At the r2SCAN+rVV10 level, one CO molecule on free-standing monolayer h-BN with a triangular 16-atom hole (ten B and six N) whose 12 rim atoms are replaced by O (the relaxed defect's two sides differ, and one is called the upper, in its physisorption well on the upper side) shows a height of its centre of mass above the sheet's mid-plane of 2.83 Å, a radial distance of the mass center from the surface normal through the defect center of 4.37 Å, an angle between the line from the molecule's O to its C and the normal that points away from the sheet of 93 degrees, a Bader net charge Q_mol on the molecule of 0.00 e, a shortest contact distance d_min from C in the molecule to O in the sheet of 3.04 Å and a shortest contact distance d_min from C in the molecule to B in the sheet of 3.37 Å.